Simulation summary

At the r²SCAN+rVV10 on rescaled rev-vdW-DF2 geometries level, outward diffusion of H at the ferromagnetic Ni(111) surface (2.1 H/nm², subsurface (≤ 2.15 Å deep) → surface, most stable site of each) shows an overall ΔE‡ (no ZPE correction) of 0.07 eV.